1. SiHCl2 adsorbed on a silicon-terminated Mo3Si(110) slab precovered with 14.8 fluorine atoms per nm², lateral cell area: 1.35 nm²: rev-vdW-DF2 (remark: this method missed its lab check on clean surfaces; the surface itself rearranges; the layer rearranges into a higher form than its reference, and a lower one may exist; the layer has a lower arrangement that the search missed; may include a further rebuilding of the surface) formation energy (against HCl(g), SiH4(g) and H2(g)) -1.78 eV, change in adsorption energy from the clean surface (positive if weaker) 1.07 eV
2. Ir(CH2CH)(acac)(ads) on Ir(100), acac: acetylacetonate: r²SCAN+rVV10//rev-vdW-DF2 (remark: the same calculation in rev-vdW-DF2 missed its lab check) formation energy (against Ir(s), CH4(g), H2O(g) and H2(g)) 5.85 eV